hydroxylated monoclinic HfO2(-111) surface (2.3 terminal OH/nm², 2.3 bridging OH/nm²), surface Hf atom (bonded to 6 O, and to N of the adsorbate; 1.8 Å below the adsorbate-free surface's top heavy atom; one of 2 alike) beside the adsorbed product of the step O-Zr(NMe2)3* + H2O → O-Zr(NMe2)2(OH)* + HNMe2 (earlier: Zr(NMe2)4 binds at O-H and loses NMe2 as HNMe2), surface coverage 0.76 nm⁻² by HSE06 ΔSCF on r2SCAN+rVV10 geometries (remark: its lab check passed, but had no case like this; its calibration, in a metal, may not carry over; the product may have lower forms; less sure for a transition metal in a compound) → Hf 4f7/2 binding energy (referenced to the vacuum level of the adsorbate-free surface, calibrated to one measured line) 21.33 eV